DFT results

extra N atom at an interstitial site near the amorphous Al₂O₃/amorphous InGa₃Zn₂O₈ interface, 0.7 Å into the amorphous InGa3Zn2O8 from interface 2, bonded to 1 In + 2 O at charge +3, bonded to 1 Ga + 1 O + 2 Zn at charge -1 by HSE06 (remark: one site in one model; the glass itself may hold the carrier; includes a wider rearrangement of the stack; this method missed its lab check) → (+2/+1) charge transition level above the a-InGa₃Zn₂O₈ VBM 2.21 eV, depth of the (+2/+1) defect level below the conduction band edge of amorphous InGa₃Zn₂O₈ 0.65 eV, (+2/+1) charge transition level above the a-Al₂O₃ VBM 1.83 eV, depth of the (+2/+1) defect level below the conduction band edge of amorphous Al₂O₃ 3.61 eV, (+1/0) charge transition level above the a-InGa₃Zn₂O₈ VBM 2.35 eV, depth of the (+1/0) defect level below the conduction band edge of amorphous InGa₃Zn₂O₈ 0.51 eV
α-cristobalite SiO2(101) with 4.9 single silanols per nm², reaction O-Zr(NEtMe)2(OH)* + H2O → O-Zr(NEtMe)(OH)2* + HNEtMe (co-reactant's ligand exchange; following O-H* + Zr(NEtMe)4 → O-Zr(NEtMe)3* + HNEtMe and then O-Zr(NEtMe)3* + H2O → O-Zr(NEtMe)2(OH)* + HNEtMe; the grafted Zr is bonded to one O and one OH of the surface), 1.63 nm² cell by r²SCAN+rVV10 (remark: this method missed its lab check on barriers) → intrinsic activation energy (adsorbed state to transition state) 0.29 eV, ΔE‡ relative to separated reactants -0.57 eV, E_a,rev (from adsorbed products) 1.02 eV, overall barrier height including desorption, max(E_j − E_i) over all states i and later states j 0.95 eV
parallel bilayer of GaSe-type AlS on PtS2 with its upper layer shifted 5/12 of the cell's long diagonal from AbC CaaC stacking, labels start at the bottom plane, anions in upper case, common lattice imposed by strain, AbC AbbA falls at 1/3 by r²SCAN+rVV10 (remark: not checked against measurements) → energy relative to AbC AbbA stacking 8.25 meV per unit cell, interlayer distance between facing atomic planes 3.176 Å, change in electrostatic potential from the bottom vacuum to the top vacuum 196.1 mV
oxygen vacancy near the interface of (0001)-oriented Al₀.₂₅Ga₀.₇₅N with Al₂O₃, 3.1 Å from the Ga-face Al₀.₂₅Ga₀.₇₅N (0001) interface (interface 1) into the amorphous Al₂O₃, bonded to 3 Al, E_F at the Al₀.₂₅Ga₀.₇₅N VBM, O₂-molecule reservoir by r2SCAN (remark: one site in one model; not converged with the cell's size; a lower structure may be missing; not checked against measurements) → ΔH_f (q = +2) 1.80 eV